Computed values

MgTiIrGa (F-43m) / r²SCAN / a-axis lattice constant 6.202 Å / ρ 9.301 g cm⁻³ / average nearest-neighbor distance 2.686 Å / shortest interatomic distance 2.686 Å